DFT results

r2SCAN+rVV10 predicts that (001)-oriented polar orthorhombic Hf0.5Zr0.5O2 (space group Pca2_1) between short-circuited (110)-oriented tungsten electrodes (8 cation planes thick, ordered alloy, bcc W strained to fit the film, abrupt single-domain model, polarization counted from cubic fluorite, with Nb in place of the metal of the electrode's first plane at its top interface, polarized toward the top interface, at the interface that the polarization points away from) (remark: not checked against measurements) has an interfacial Hf–W contact density (Hf in the film, W in the electrode) of 15.1 per nm², a minimum Hf(film)–W(electrode) interatomic distance d_min of 2.93 angstrom and an avg. contact length, film Hf to electrode W of 3.51 angstrom.